First-principles data

NaNi2Si2 in I4/mmm; r²SCAN; volume: 14.5 Å³ per atom
CuGa5S4 in No. 82; r²SCAN; formation energy: -0.55 eV per atom
CsAlF4 in I41/a; HSE; theoretical band gap: 9.27 eV
Ba5Ga4Se10 in No. 42; r2SCAN+rVV10; net magnetic moment: 0.00 μB per atom